Computed values

Ca₄Pt (No. 10) was studied in PBEsol, where its mean distance from the Ca site to its first shell of neighbours equals 2.784 Å.